Calculated properties

- BaFeTe₃ [P2₁/c, no. 14]: r2SCAN formation energy from the elements -0.8 eV/atom
- BiCu2InTe4 [C2/m]: r2SCAN+rVV10 formation energy from the elements -0.2 eV/atom
- Cd₃SeS₂ [P3̄m1, no. 164]: r2SCAN+rVV10 formation energy from the elements -0.7 eV/atom
- Sc3In2N5 [R3m]: r2SCAN formation energy from the elements -1.2 eV/atom
- HfFeSi₃ [P6₃/mmc, no. 194]: r2SCAN formation energy from the elements -0.1 eV/atom
- Sc₂₉Ta₈Ag₄₃ [I4̄2m, no. 121]: r2SCAN formation energy from the elements -0.2 eV/atom
- AgBSe₂ [I4̄2d, no. 122]: r2SCAN formation energy from the elements -0.1 eV/atom
- Cu3ZrO5 [P-1]: r2SCAN+U formation energy from the elements -1.7 eV/atom
- Sc₂SnSe₅ [C2/m, no. 12]: r2SCAN+rVV10 formation energy from the elements -1.3 eV/atom
- InRuO3 [P-1], no spin: r2SCAN formation energy from the elements -1.3 eV/atom
- Nb₃C₃Sb [Cm, no. 8]: r2SCAN formation energy from the elements -0.1 eV/atom
- In7Pa3O18 [P-1]: r2SCAN formation energy from the elements -2.5 eV/atom
- B₂CO [Pm, no. 6]: r2SCAN formation energy from the elements -1.0 eV/atom
- LaMnAsTe [Pmmn]: r2SCAN+rVV10 formation energy from the elements -1.3 eV/atom
- Ba₂GeO₃ [R3̄m, no. 166]: r2SCAN formation energy from the elements -2.3 eV/atom
- Ba₂TiSiP₄ [Cmc2₁, no. 36]: r2SCAN formation energy from the elements -1.0 eV/atom
- Sr₃WP₄ [P2₁/c, no. 14]: r2SCAN+rVV10 formation energy from the elements -1.0 eV/atom
- YBiIn₂O₆ [R3, no. 146]: r2SCAN+rVV10 formation energy from the elements -2.2 eV/atom
- BaNiC [R3̄m, no. 166]: r2SCAN formation energy from the elements -0.1 eV/atom
- LiMnSb [P4/nmm]: r2SCAN+rVV10 formation energy from the elements -0.5 eV/atom
- YScF₆ [P2₁/m, no. 11]: r2SCAN formation energy from the elements -4.3 eV/atom
- Zn₂Ni₂O₃(O₂) [R3̄m, no. 166]: r2SCAN+U formation energy from the elements -1.2 eV/atom
- HfFeP [Pnma, no. 62], spin-unpolarized: r2SCAN formation energy from the elements -0.9 eV/atom
- Hf₂CO₂ [C2/m, no. 12]: r2SCAN+rVV10 formation energy from the elements -2.5 eV/atom